DFT results

DFT-r2SCAN predicts that an O atom (bonded to 2 In, 1 Ga and 1 Zn; 3.88 Å from the defect) at an O vacancy holding one H (charge -1; as H on metal; the missing O was bonded to 3 In; nearest metals In at 1.4 Å, In at 2.1 Å, In at 2.3 Å, Zn at 2.9 Å and Zn at 3.3 Å) in amorphous 4:2:3 indium-gallium-zinc oxide (remark: such values missed their lab check; a learned potential made the glass; it may ionize in a larger cell; metals trap two of the electrons, and in HSE06 such forms are almost never as stable as charge +1) has a NQCC C_Q for ¹⁷O of -3.17 MHz and an asymmetry ηQ of the quadrupole coupling tensor of 0.54.
DFT-r2SCAN predicts that an O atom (bonded to 3 Ga at 1.84 to 1.99 Å) in am-Ga2O3 (pristine, quenched model 1) (remark: such values missed their lab check; a learned potential made the glass; the sign means little, as η is near 1) has a NQCC C_Q for ¹⁷O of -2.85 MHz and an asymmetry ηQ of the quadrupole coupling tensor of 0.99.
HSE06 on r2SCAN geometries predicts that an O atom (bonded to 1 In, 1 Ga and 2 Zn; 2.52 Å from the defect) at an O vacancy holding one H (charge -1; as H on metal; the missing O was bonded to 2 In and 2 Zn; nearest metals Zn at 2.0 Å, In at 2.1 Å, In at 2.3 Å, Zn at 2.4 Å and Ga at 2.7 Å) in amorphous 2:1:2 indium-gallium-zinc oxide (remark: such values missed their lab check; a learned potential made the glass; it may ionize in a larger cell; metals trap two of the electrons, and in HSE06 such forms are almost never as stable as charge +1) has a NQCC C_Q for ¹⁷O of 2.90 MHz.
r2SCAN with semicore states gives an O atom (bonded to 2 In and 1 Ga at 1.83 to 2.16 Å) (the lower in coupling of 2 such) in amorphous oxide of In and Ga in the atomic ratio 3:1 (pristine, quenched model 4) (remark: such values missed their lab check; a learned potential made the glass) a NQCC C_Q for ¹⁷O of 4.00 MHz.
DFT-r2SCAN gives an O atom (bonded to 2 In and 1 Ga at 1.83 to 2.14 Å) in amorphous In-Ga-Zn oxide (In:Ga:Zn = 3:1:2) (defect-free, quenched sample 5) (remark: such values missed their lab check; a learned potential made the glass) a NQCC C_Q for ¹⁷O of 4.75 MHz and an asymmetry ηQ of the quadrupole coupling tensor of 0.76.
DFT-r2SCAN predicts that an O atom (of a hydroxyl; neighbours Zn at 2.19 Å (which has 4 O), In at 2.20 Å (5 O), In at 2.28 Å (6 O); H at 0.971 Å; 0.97 Å from the defect) at an O vacancy holding two H (charge +2; as one H on metal and a hydroxyl; the missing O was bonded to 1 In and 2 Ga; nearest metals Ga at 1.7 Å, In at 2.2 Å, Ga at 2.5 Å, Zn at 3.0 Å and Ga at 3.5 Å) in underdense amorphous InGaZnO4 of density 5.53 g/cm³ (remark: such values missed their lab check; a learned potential made the glass) has a NQCC C_Q for ¹⁷O of -6.00 MHz and an asymmetry ηQ of the quadrupole coupling tensor of 0.81.
LAK on r2SCAN geometries gives an O atom (bonded to 2 In and 2 Zn; 3.01 Å from the defect) at an O vacancy holding two H (charge 0; as two H on metals; the missing O was bonded to 1 In and 3 Zn; nearest metals Zn at 2.1 Å, Zn at 2.1 Å, Zn at 2.3 Å, In at 2.3 Å and Zn at 3.2 Å) in amorphous oxide of In and Zn in the atomic ratio 1:3 (remark: such values missed their lab check; a learned potential made the glass) a NQCC C_Q for ¹⁷O of 3.35 MHz.
LAK on r2SCAN geometries predicts that an O atom (bonded to 2 Ga and 2 Zn at 1.84 to 2.16 Å) in amorphous In-Ga-Zn oxide (In:Ga:Zn = 1:3:2) (defect-free, quenched sample 4) (remark: such values missed their lab check; a learned potential made the glass; the sign means little, as η is near 1) has a NQCC C_Q for ¹⁷O of -2.72 MHz.
DFT-r2SCAN gives an O atom (bonded to 4 In; 3.79 Å from the defect) at an O vacancy holding two H (charge 0; as two H on metals; the missing O was bonded to 3 In and 1 Zn; nearest metals In at 2.1 Å, In at 2.2 Å, Zn at 2.3 Å, In at 3.1 Å and In at 3.2 Å) in amorphous 10:1:1 indium-gallium-zinc oxide (remark: such values missed their lab check; a learned potential made the glass) a NQCC C_Q for ¹⁷O of 3.30 MHz and an asymmetry ηQ of the quadrupole coupling tensor of 0.61.
HSE06 on r2SCAN geometries predicts that an O atom (bonded to 2 In, 1 Ga and 1 Zn; 2.67 Å from the defect) at an O vacancy holding two H (charge +2; as one H on metal and a hydroxyl; the missing O was bonded to 2 In, 1 Ga and 1 Zn; nearest metals In at 1.6 Å, Ga at 2.4 Å, In at 2.5 Å, Zn at 2.8 Å and In at 3.7 Å) in amorphous 4:1:1 indium-gallium-zinc oxide (remark: such values missed their lab check; a learned potential made the glass) has a NQCC C_Q for ¹⁷O of 2.85 MHz.
HSE06 on r2SCAN geometries predicts that an O atom (bonded to 3 Ga and 1 Zn; 2.79 Å from the defect) at an O vacancy (charge 0; the missing O was bonded to 1 In and 2 Ga; nearest metals In at 1.1 Å, Ga at 1.5 Å, Ga at 3.2 Å, Ga at 3.3 Å and Ga at 3.4 Å) in amorphous 1:4:1 indium-gallium-zinc oxide (remark: such values missed their lab check; a learned potential made the glass; includes a lasting rearrangement of the glass) has a NQCC C_Q for ¹⁷O of 3.33 MHz.
DFT-r2SCAN gives an O atom (bonded to 3 In; 2.28 Å from the defect) at an O vacancy holding two H (charge +2; as one H on metal and a hydroxyl; the missing O was bonded to 4 In; nearest metals In at 1.9 Å, In at 2.2 Å, In at 2.3 Å, In at 2.5 Å and In at 3.7 Å) in amorphous In2O3 (remark: such values missed their lab check; a learned potential made the glass) a NQCC C_Q for ¹⁷O of 3.26 MHz and an asymmetry ηQ of the quadrupole coupling tensor of 0.13.
DFT-r2SCAN predicts that an O atom (bonded to 3 Ga and 1 Zn; 3.47 Å from the defect) at an O vacancy (charge +2; the missing O was bonded to 1 In and 2 Ga; nearest metals In at 2.1 Å, Ga at 2.3 Å, Ga at 2.5 Å, Ga at 2.6 Å and Ga at 3.5 Å) in amorphous 2:3:1 indium-gallium-zinc oxide (remark: such values missed their lab check; a learned potential made the glass; the sign means little, as η is near 1) has a NQCC C_Q for ¹⁷O of 2.22 MHz and an asymmetry ηQ of the quadrupole coupling tensor of 0.99.
LAK on r2SCAN geometries gives an O atom (bonded to 1 Ga and 2 Zn; 2.64 Å from the defect) at interstitial H (charge +1; as a hydroxyl; nearest metals Zn at 2.4 Å, Zn at 2.6 Å, Zn at 2.9 Å, In at 2.9 Å and In at 3.4 Å) in amorphous In-Ga-Zn oxide (In:Ga:Zn = 1:1:2) (remark: such values missed their lab check; a learned potential made the glass) a NQCC C_Q for ¹⁷O of 3.18 MHz.
DFT-r2SCAN predicts that an O atom (bonded to 3 Ga at 1.84 to 1.87 Å) in amorphous Ga-Zn oxide (Ga:Zn = 2:1) (defect-free, quenched sample 1) (remark: such values missed their lab check; a learned potential made the glass) has a NQCC C_Q for ¹⁷O of 5.87 MHz and an asymmetry ηQ of the quadrupole coupling tensor of 0.12.
HSE06 on r2SCAN geometries gives an O atom (bonded to 3 In; to 3 In and 1 Zn without the defect; 2.49 Å from the defect) at interstitial H (charge -1; as H on metal; nearest metals Zn at 1.6 Å, In at 1.9 Å, In at 2.9 Å, Zn at 3.1 Å and In at 3.5 Å) in amorphous oxide of In and Zn in the atomic ratio 5:1 (remark: such values missed their lab check; a learned potential made the glass; usually not the lowest form at this charge) a NQCC C_Q for ¹⁷O of 5.99 MHz.
HSE06 on r2SCAN geometries gives an O atom (bonded to 2 In and 2 Zn; 3.76 Å from the defect) at interstitial H (charge +1; as a hydroxyl; nearest metals Zn at 2.6 Å, In at 2.7 Å, In at 2.7 Å, In at 2.9 Å and Zn at 2.9 Å) in amorphous 5:1:6 indium-gallium-zinc oxide (remark: such values missed their lab check; a learned potential made the glass) a NQCC C_Q for ¹⁷O of 2.78 MHz.
DFT-r2SCAN gives an O atom (bonded to 4 In; 2.84 Å from the defect) at interstitial H (charge -1; as H on metal; nearest metals In at 2.0 Å, In at 2.0 Å, In at 2.8 Å, In at 2.9 Å and In at 3.0 Å) in amorphous 3:1:1 indium-gallium-zinc oxide (remark: such values missed their lab check; a learned potential made the glass; usually not the lowest form at this charge; includes a lasting rearrangement of the glass) a NQCC C_Q for ¹⁷O of 2.32 MHz and an asymmetry ηQ of the quadrupole coupling tensor of 0.87.